- Mo₂C (Pbcn), interstitial cobalt: RPBE on r²SCAN geometries (remark: not checked against measurements) solution energy (against bulk Co) 3.38 eV
- Ni₂Al₃ (P-3m1), O bound to the Al vacancy, the lowest of the inequivalent Al sites, O next to 3 Al, one Ni atom moved from its own site to a site of Al, including the vacancy's formation, O taken from H2O with release of H2, removed Al referred to the pure element: RPBE on rescaled r²SCAN geometries (remark: not checked against measurements) solution energy (without zero-point energy) 2.37 eV, solution energy (with zero-point energy from r2SCAN) 2.16 eV